When Mn2F3I (Cm) is calculated with LDA (remark: not the ground state), the m_h* (harmonic average over directions) is 6.631 m_e and the largest local spin magnetic moment μ_spin is 4.360 μB.